{"formula": "Hf3ZrC2S2", "sg": "P3m1", "xc": "r2SCAN meta-GGA", "lattice parameter along the a axis [Å]": 3.387, "length of lattice vector c [Å]": 12.04}
{"formula": "Mn₂GeSe₄(101) surface", "sg": "I4̄2m", "case": "10.1 Å film", "xc": "MGGAC", "remark": "not the ground state", "magnetic moment [μB/atom]": 1.43}
{"formula": "InGa6AsSb6", "sg": "P1", "case": "neutral Ga vacancy (site 3 of 6), 42-atom cell, from the pure elements", "xc": "PET-OMat-S (machine-learned potential)", "defect formation enthalpy ΔHf [eV]": 2.20}
{"formula": "TiAu₂", "sg": "I4/mmm", "case": "Cd dopant on an Au site, 1 in 18", "xc": "DFT-LDA", "remark": "doubtful: it includes the strain energy of another functional's geometry", "substitutional energy [eV]": 1.03}
{"formula": "ScPd₂Ni", "sg": "P4/mmm", "case": "neutral Pd vacancy, 32-atom cell", "xc": "DFT (PBEsol)", "mean outward NN displacement Δr around the defect [Å]": -0.034, "largest host-atom relaxation distance [Å]": 0.114}
{"formula": "MgHgSi₂P₄", "sg": "I4̄", "case": "In dopant on a Mg site, 1 in 8", "xc": "DFT (PBEsol)", "calculated width of the largest electronic gap close to EF [eV]": 1.333, "calculated HOMO-LUMO energy gap ΔEHL [eV]": 0.000}
{"formula": "Sr₅NbV₃O₁₅", "sg": "P3m1", "xc": "PET-OMAD-S (machine-learned potential)", "maximum phonon frequency at Γ (simulation cell) [1/cm]": 855.6}
{"formula": "WPd₃Cu₂", "sg": "P4/mmm", "case": "Ti dopant on a W site, 1 in 4", "xc": "DFT-LDA", "remark": "doubtful: it includes the strain energy of another functional's geometry", "substitutional energy [eV]": -1.12}